DFT results

| Formula | Space group | System | Method | Result |
|---|---|---|---|---|
| Nb<sub>2</sub>TiMo | #225 | constrained to the Nb<sub>2</sub>WMo lattice | LDA | density of states within about 0.2 eV of the Fermi level 1.482 states/eV per atom; mean Fermi velocity 4.420 10⁵ m/s |
| Ga4NAs3 | Amm2 | - | PBEsol+D3(BJ) | density of states within about 0.2 eV of the Fermi level 0.143 states/eV per atom |